## amorphous SiO2 with 4.1 OH per nm², MoCl5 adsorbed on a full inhibitor layer of benzoic acid (bound by PhCOOH + OH* → C7H5O2* + H2O; 3.4 per nm²), less one molecule per cell,, 1.45 nm² cell, gas at 10 Pa
transition-state theory on HSE06-D3(BJ)//r2SCAN+rVV10 results
remark: not checked against measurements; one patch of a glass that a learned potential made; the slab has a lower form; with estimated vibrations
log10 of the equilibrium fractional coverage by the intact molecule at 400 °C, ignoring reactions: -3.9

## hydroxylated hexagonal La2O3(0001), with 10.0 OH per nm², MoCl5 adsorbed on a full inhibitor layer of butanethiol (bound by BuSH + OH* → C4H9S* + H2O; 5.8 per nm²), less one molecule per cell,, 1.20 nm² cell
transition-state theory on HSE06-D3(BJ)//r2SCAN+rVV10 results
remark: not checked against measurements; its electronic state is in doubt; the slab has a lower form; the surface has many forms, and lower ones may exist; with estimated vibrations
k_B T² d ln k_des/dT for molecular desorption at 400 °C: 0.63 eV
lg(k_des/s⁻¹), molecular desorption, T = 250 °C: 10.5
lg(k_des/s⁻¹), molecular desorption, T = 400 °C: 11.9
lg(k_des/s⁻¹), molecular desorption, T = 550 °C: 12.7

## Mo(110) with a (2×1) overlayer of 0.5 ML O in threefold hollow sites, MoO2Cl2 adsorbed on a full inhibitor layer of butanethiol (bound by BuSH → C4H9S* + ½ H2; 5.0 per nm²), less one molecule per cell,, 1.82 nm² cell
r2SCAN+rVV10 results
remark: the reference layer relaxed to a lower form
d_min(Mo_molecule–H_inhibitor): 3.02 Å
z-position of the precursor Mo relative to the top heavy atom of the undisturbed layer: 0.5 Å
Bader charge of the adsorbate: -0.36 e

## amorphous MoO3, OH coverage 4.1 nm⁻² (native MoOx model), bis(ethylcyclopentadienyl)ruthenium adsorbed on a full inhibitor layer of ethanol (bound by EtOH + OH* → C2H5O* + H2O; 3.4 per nm²), less one molecule per cell,, 1.46 nm² cell
transition-state theory on HSE06-D3(BJ)//r2SCAN+rVV10 results
remark: not checked against measurements; one patch of a glass that a learned potential made; the adsorbed precursor is ionized, so this holds only at about one per cell; with estimated vibrations
k_B T² d ln k_des/dT for molecular desorption at 250 °C: 1.17 eV
lg(k_des/s⁻¹), molecular desorption, T = 150 °C: 4.3
lg(k_des/s⁻¹), molecular desorption, T = 250 °C: 7.0
lg(k_des/s⁻¹), molecular desorption, T = 350 °C: 8.8

## amorphous HfO2 film surface with an areal OH density of 6.7/nm², reaction O-H* + Hf(NMe2)4 → O-Hf(NMe2)3* + HNMe2 (Hf(NMe2)4 = tetrakis(dimethylamido)hafnium) at a full inhibitor layer of CF3C2H4SH (bound by CF3C2H4SH + OH* → C3H4SF3* + H2O; 3.3 per nm²), 1.19 nm² cell
r2SCAN+rVV10 results
remark: not checked against measurements; an unconfirmed saddle; one patch of a glass that a learned potential made
transition-state energy relative to the separated reactants: -0.39 eV
energy barrier with respect to the adsorbed state: 0.41 eV
ΔE‡ shift of the TS level by the inhibitor (inhibited − uninhibited, best site on each): 1.66 eV

## amorphous TiO2 with an OH density of 4.1 nm⁻² and an adsorbed O-Ru(dmpd)* left by O-H* + Ru(dmpd)2 with loss of Hdmpd, H2 adsorbed, 1.46 nm² cell
transition-state theory on rev-vdW-DF2//r2SCAN+rVV10 results
remark: not checked against measurements; one patch of a glass that a learned potential made; the precursor's own reaction is doubtful
k_B T² d ln k_des/dT for molecular desorption at 250 °C: 0.26 eV
lg(k_des/s⁻¹), molecular desorption, T = 150 °C: 12.2
lg(k_des/s⁻¹), molecular desorption, T = 250 °C: 12.8

## amorphous WO3 with 4.1 × 10¹⁴ OH/cm² (model of W native oxide), MoCl5 adsorbed on a full inhibitor layer of trimethoxy(propyl)silane (bound by Si(nPr)(OMe)3 + H* → SiC5H13O2* + CH4O; 2.0 per nm²), less one molecule per cell,, 1.46 nm² cell
transition-state theory on optB88-vdW//r2SCAN+rVV10 results
remark: not checked against measurements; one patch of a glass that a learned potential made; with estimated vibrations
k_B T² d ln k_des/dT for molecular desorption at 400 °C: 1.00 eV
lg(k_des/s⁻¹), molecular desorption, T = 250 °C: 7.6
lg(k_des/s⁻¹), molecular desorption, T = 400 °C: 9.8
lg(k_des/s⁻¹), molecular desorption, T = 550 °C: 11.1

## pristine Si–Co–Si trilayer-terminated CoSi2(111), MoO2Cl2 adsorbed on a full inhibitor layer of (dimethylamino)trimethylsilane (bound by SiMe3(NMe2) → SiC5H14N* + H*; 2.7 per nm²), 1.10 nm² cell
r2SCAN+rVV10 results
remark: it binds more strongly between the inhibitors
d_min(Mo_molecule–H_inhibitor): 3.32 Å
z-position of the precursor Mo relative to the top heavy atom of the undisturbed layer: 1.5 Å
Bader charge of the adsorbate: -0.23 e